DFT results

Crystal	Symmetry	Case	Theory	Result
AlVO₄	F4̄3m, #216	-	DFT-HSE06	theoretical width of the largest electronic gap close to EF 4.960 eV; theoretical E_gap (HOMO-LUMO) 4.960 eV
Hf₄PtPd	P4/mmm, #123	Ti_Hf (next to 9 Hf, 1 Pd and 4 Pt), 12.5% Ti	WC	density of states within about 0.4 eV of the Fermi energy 0.644 states/eV per atom
TlF	Pbcm, #57	sheet, 1 layer	HSE06@PBE	theoretical minimum direct band gap 4.561 eV
TaNb4Mo5	P4/mmm	(110) surface, 6.8 Å film	DFT-r2SCAN	surface formation energy 2.88 J m-2